At the r2SCAN level, an O atom (bonded to 1 In, 1 Ga and 1 Zn; 3.94 Å from the defect) at an O vacancy holding two H (charge +2; as one H on metal and a hydroxyl; the missing O was bonded to 2 In, 1 Ga and 1 Zn; nearest metals Zn at 2.0 Å, Ga at 2.1 Å, In at 2.6 Å, In at 2.7 Å and Ga at 3.3 Å) in reduced-density amorphous InGaZnO₄ (ρ = 4.75 g cm⁻³) (remark: not checked against measurements; a learned potential made the glass; without the cell's charged background, about 0.2 eV higher per unit of positive charge; with the core hole its sign may differ) shows an initial-state O 1s binding-energy shift (relative to its element's mean in the defect-free film) of -0.22 eV and an initial-state O 1s binding-energy shift (relative to the same atom without the defect) of -0.15 eV.